Computed values

We ran DFT (r2SCAN) on interstitial H in amorphous In-Ge oxide (In:Ge = 5:1) (remark: a learned potential made the glass; the activation energy is too high, to judge by measurements on In-Ga-Zn oxides) and found that its inter-sample standard deviation of the long-range activation barrier for migration from the deepest site, charge state +1 is 0.15 eV.